Simulation summary

Formula  Space group  Case  Functional  Remark  Result  lab value
ZrTi2Ga4  I4/mmm  -  DFT (PBEsol)  -  density of states within about 0.4 eV of the Fermi level 0.668 states/eV per atom  -
hexagonal tantalum diboride  -  -  WC  -  density of states within about 0.4 eV of the Fermi level 0.316 states/eV per atom  -
SnGe2S3  P3m1  neutral germanium monovacancy (site 2 of 2), 24 atoms per supercell, pure elements as reference  r2SCAN meta-GGA  doubtful: it includes the strain energy of another functional's geometry  formation energy -0.32 eV  -
beta-BaFe2S4  -  neutral barium monovacancy, periodic cell with 28 atoms  SCAN  -  net spin moment of the cell 0.003 μB; largest spin moment on one atom 2.940 μB  -
chalcopyrite copper aluminum disulfide  I-42d  zinc incorporated on the copper sublattice, 1 out of 8  DFT (PBE)  doubtful  net spin moment of the cell 0.161 μB; largest spin moment on one atom 0.015 μB  -
shandite-type Ni3Sn2S2  R-3m  -  DFT-LDA  doubtful  density of states within about 0.4 eV of the Fermi level 0.474 states/eV per atom  -
SnO  Pmn21  sheet, 2 layers  HSE06 hybrid DFT  -  ionization energy 5.69 eV  SnO (P4/nmm): ionisation energy 4.65 eV (film, p-type, measured in air, photoelectron spectroscopy in air)
CoCu2  I4/mmm  -  MEAM (force field)  -  bulk modulus 159 GPa  -